Computed values

crystal & system & theory & remark & result \\
\hline
oxygen vacancy near the a-HfO2/a-Al2O3 interface & interface 2, depth 1.7 Å into a-HfO2, CN(Al) = 1, CN(Hf) = 2 & DFT-HSE06 & one site in one model; a metastable level; the glass itself may hold the carrier; includes a wider rearrangement of the stack; the carrier is trapped on other atoms nearby; not converged with the cell's size; this method missed its lab check & Fermi level above the amorphous HfO2 VBM at which charge states +1 and -1 have equal formation energy 4.84 eV \\
oxygen vacancy near the a-HfO2/a-SiO2 interface & z = 0.3 Å into amorphous HfO2, with z = 0 at interface 1 & HISS & one site in one model; a lower structure may be missing; the same calculation in HSE06 missed its lab check & Fermi level above the amorphous HfO2 VBM at which charge states +2 and 0 have equal formation energy 3.73 eV \\